tetragonal Mo<sub>5</sub>Ag<sub>2</sub> (I4/mmm) by HSE06 => average DOS within approximately ±0.4 eV of the Fermi level 0.633 states/eV per atom
Hf3TaRu2 (P4/mmm), neutral Ta vacancy, 24-atom cell by r2SCAN => average DOS within approximately ±0.4 eV of the Fermi level 0.585 states/eV per atom